Q: What does hybrid DFT (HSE06) give for CsRbSrSe2O8 (R3m, rhombohedral) (remark: doubtful: the cell and its end members may not have kept one structure)?
A: The excess enthalpy over a mechanical mixture of R-3m Rb2SrSe2O8 and R-3m Cs2SrSe2O8 is 3.138 meV per atom.